DFT results

Formula & Space group & Method & Result \\
\hline
trigonal cadmium rhodium neptunium oxide (CdRhNpO6) & #163 & r²SCAN & computed minimum vertical gap between the valence and conduction bands 0.19 eV; bandgap calculated with spin–orbit coupling (SOC) 0.13 eV \\
orthorhombic barium magnesium indium germanide (BaMgIn2Ge) & #44 & r²SCAN & position of the reflectivity dip 620 nm; dip reflectivity R_dip 51 % \\